wurtzite Al0.67Sc0.33N with Zn on 8.33% of the cation sites and Hf on 8.33% of the cation sites, stress-free, one quasi-random Al24Sc16Hf4Zn4N48 cell, lowest unconstrained path found for polarization reversal in 48 formula units / HSE06 on r²SCAN+rVV10 geometries / calculated energy band gap (at the transition state) 2.40 eV
wurtzite GaN with Zn on 8.33% of the cation sites and Hf on 8.33% of the cation sites, (0001) film at +2% biaxial strain, one quasi-random Ga40Zn4Hf4N48 cell, uniform polarization reversal through the layered hexagonal structure / HSE06 on r²SCAN+rVV10 geometries / calculated energy band gap (at the transition state) 2.60 eV
bilayer of SnSSe (Se-Sn-S from the bottom) on SnSSe (S-Sn-Se from the bottom) in AbC AcB stacking, sites lettered from the bottom, anions in capitals / optB86b-vdW (remark: not checked against measurements) / calculated energy band gap 0.71 eV
Hf₀.₅Zr₀.₅O₂ (polar orthorhombic, No. 29) doped with Y and Ta on 6.25% and 6.25% of the cation sites respectively, (001) film at +2% biaxial strain, one quasi-random Hf14Zr14Y2Ta2O64 cell, uniform polarization reversal with the polar and spacer layers swapping roles / HSE06 on r²SCAN+rVV10 geometries / calculated energy band gap (at the transition state) 5.43 eV
antipolar orthorhombic (Pbca) HfO2 with Si on 3.12% of the cation sites and Sn on 3.12% of the cation sites, stress-free, one quasi-random Hf30SiSnO64 cell / DFT (PBEsol) (remark: not checked against measurements) / calculated energy band gap (counting any defect levels) 3.68 eV
a parallel bilayer of Bi2Se3 in AbCaB AbCaB stacking, sites lettered from the bottom, anions in capitals / rev-vdW-DF2 (remark: not checked against measurements) / calculated energy band gap 0.60 eV
Hf₀.₅Zr₀.₅O₂:Ti (Pca2₁, Ti on 12.5% of cation sites), clamped to the polar phase's (111) plane at -2% biaxial strain, in its own lowest orientation, one quasi-random Hf14Zr14Ti4O64 cell / r2SCAN meta-GGA (remark: not checked against measurements) / calculated energy band gap (counting any defect levels) 3.41 eV
Si-Ce co-doped m-ZrO₂ (P21/c), 3.12 cat% Si and 3.12 cat% Ce, stress-free, one quasi-random Zr30SiCeO64 cell / r2SCAN meta-GGA (remark: not checked against measurements) / calculated energy band gap (counting any defect levels) 2.45 eV